Computed values

gaseous GaMe(O2CH), name: (formato)(methyl)gallium by ωB97X-D3(BJ) => ZPE 1.618 eV
gaseous RuS⁻, quartet, anion of: ruthenium monosulfide by ωB97X-D3(BJ) => ZPE 0.030 eV, harmonic vibrational frequency 484 cm-1
gaseous Zn(CF3)⁻, singlet, anion of: (trifluoromethyl)zinc by ωB97X-D3(BJ) => ZPE 0.307 eV, harmonic frequency of the softest vibrational mode 105 cm-1, highest vibrational frequency in the harmonic approximation 1104 cm-1
gaseous CFCl3, name: trichlorofluoromethane by ωB97X-D3(BJ) => ZPE 0.317 eV, harmonic frequency of the softest vibrational mode 249 cm-1, highest vibrational frequency in the harmonic approximation 1119 cm-1
gaseous Co(OAc)⁺, quartet, cation of: (acetato)cobalt by ωB97X-D3(BJ) => ZPE 1.402 eV, harmonic frequency of the softest vibrational mode 58 cm-1, highest vibrational frequency in the harmonic approximation 3206 cm-1
gaseous Te(SiH3)2⁺, doublet, cation of: bis(silyl)tellurium by ωB97X-D3(BJ) => ZPE 1.384 eV
gaseous ZnCl(NEtMe), name: chloro(ethylmethylamido)zinc by ωB97X-D3(BJ) => ZPE 3.036 eV
gaseous Ru(CO)3(tBu-dad)⁺, doublet, cation of: tricarbonyl(1,4-di-tert-butyl-1,4-diazabutadiene)ruthenium by ωB97X-D3(BJ) => ZPE 8.696 eV